| Formula | Space group | Method | Result |
|---|---|---|---|
| Sc2RuSn | P4/mmm | DFT (r2SCAN) | ρλ along the worst axis 25.2 ×10⁻¹⁶ Ω m² |
| orthorhombic La<sub>3</sub>MgN | Pmmm | r²SCAN+rVV10 | ρλ along the worst axis 19.3 ×10⁻¹⁶ Ω m² |
| rhombohedral Hf<sub>12</sub>TiN<sub>7</sub> | R-3 | DFT (r2SCAN) | ρλ along the worst axis 28.2 ×10⁻¹⁶ Ω m² |
| tetragonal Y<sub>2</sub>Ni<sub>4</sub>ZnGe<sub>3</sub> | P-4m2 | DFT (r2SCAN) | ρλ along the worst axis 21.8 ×10⁻¹⁶ Ω m² |
| Pt4CuGa | C2/m | DFT (r2SCAN) | ρλ along the worst axis 12.1 ×10⁻¹⁶ Ω m² |
| ErMn6Ge6 | P6/mmm | DFT (r2SCAN) | ρλ along the worst axis 93.6 ×10⁻¹⁶ Ω m² |
| hexagonal HfPtGa | P-62m | DFT (r2SCAN) | ρλ along the worst axis 591 ×10⁻¹⁶ Ω m² |
| orthorhombic La<sub>2</sub>Ir<sub>2</sub>Au | Immm | DFT (r2SCAN) | ρλ along the worst axis 20.6 ×10⁻¹⁶ Ω m² |
| orthorhombic Mn<sub>2</sub>P | Pnma | DFT (r2SCAN) | ρλ along the worst axis 37.0 ×10⁻¹⁶ Ω m²; current spin polarization -3 % |
| H-phase Ti<sub>2</sub>AlC | - | DFT (r2SCAN) | ρλ along the worst axis 53.4 ×10⁻¹⁶ Ω m² |
| trigonal VCrGaN | P-3m1 | DFT (r2SCAN) | ρλ along the worst axis 52.2 ×10⁻¹⁶ Ω m² |
| tetragonal Sc<sub>2</sub>ZrAuN | P4/mmm | DFT (r2SCAN) | ρλ along the worst axis 21.1 ×10⁻¹⁶ Ω m² |
| hexagonal Zr<sub>3</sub>CoAl<sub>3</sub>Si<sub>2</sub> | P-62m | DFT (r2SCAN) | ρλ along the worst axis 23.7 ×10⁻¹⁶ Ω m²; current spin polarization -20 % |
| orthorhombic Zr<sub>4</sub>CoC<sub>2</sub> | Cmcm | DFT (r2SCAN) | ρλ along the worst axis 61.6 ×10⁻¹⁶ Ω m² |
| orthorhombic Nb<sub>2</sub>NiSeS<sub>4</sub> | Cmcm | r²SCAN+rVV10 | ρλ along the worst axis 910 ×10⁻¹⁶ Ω m² |
| monoclinic TiW<sub>4</sub>Cr | C2/m | DFT (r2SCAN) | ρλ along the worst axis 11.9 ×10⁻¹⁶ Ω m² |
| rhombohedral Y<sub>3</sub>Rh<sub>7</sub>Cu<sub>2</sub> | R-3m | DFT (r2SCAN) | ρλ along the worst axis 45.3 ×10⁻¹⁶ Ω m² |
| Nb2FePd | P4/mmm | DFT (r2SCAN) | ρλ along the worst axis 13.8 ×10⁻¹⁶ Ω m²; current spin polarization 17 % |
| tetragonal ordered Mg<sub>0.8</sub>Zn<sub>0.2</sub>Rh | P4/mmm | DFT (r2SCAN) | ρλ along the worst axis 11.0 ×10⁻¹⁶ Ω m² |
| tetragonal ordered Hf<sub>1.5</sub>Zr<sub>0.5</sub>Ag | P4mm | DFT (r2SCAN) | ρλ along the worst axis 25.1 ×10⁻¹⁶ Ω m² |
| tetragonal V<sub>6</sub>Ga<sub>2</sub>C | I4/mmm | DFT (r2SCAN) | ρλ along the worst axis 35.2 ×10⁻¹⁶ Ω m² |
| orthorhombic Zr<sub>6</sub>WRh<sub>5</sub> | Immm | DFT (r2SCAN) | ρλ along the worst axis 15.5 ×10⁻¹⁶ Ω m² |
| orthorhombic ordered ScPt<sub>2</sub>Sn<sub>0.5</sub>Si<sub>0.5</sub> | Amm2 | DFT (r2SCAN) | ρλ along the worst axis 77.1 ×10⁻¹⁶ Ω m² |
| monoclinic La<sub>4</sub>NiSn | P2<sub>1</sub>/m | DFT (r2SCAN) | ρλ along the worst axis 66.6 ×10⁻¹⁶ Ω m² |